Calculations on the (11-20) face of TlPrTe₂ in R-3m, rhombohedral (t_film = 4.5 Å) with r²SCAN yield an ionisation energy of 5.13 eV. With r²SCAN, we obtain for CuMo in P4/mmm, tetragonal an atomic volume of 13.6 A^3/atom.